[PBEsol on HSE06 geometries] amorphous HfO2 on amorphous Al2O3, O vacancy (charge 0; 0.5 Å into the amorphous HfO2 from the interface; nearest its centre are Hf at 1.8 Å, Al at 1.8 Å and O at 2.2 Å) in a stack (remark: atoms' shifts narrowly missed their lab check; one small model of the interface): defect-induced initial-state Hf 4f core-level shift for one atom 2.5 Å from the defect center = -0.08 eV, defect-induced initial-state O 1s core-level shift for one atom 2.6 Å from the defect center = 0.16 eV, defect-induced initial-state O 1s core-level shift for one atom 2.7 Å from the defect center = -0.47 eV, defect-induced initial-state O 1s core-level shift for one atom 2.8 Å from the defect center = -0.08 eV, defect-induced initial-state O 1s core-level shift for one atom 2.9 Å from the defect center = 0.13 eV, defect-induced initial-state O 1s core-level shift for one atom 3.0 Å from the defect center = 0.17 eV